PBEsol predicts that ordered Mg0.75Zn0.25S [P-43m] has a formation energy referenced to the F-43m phases of ZnS and MgS of 11.46 meV atom⁻¹.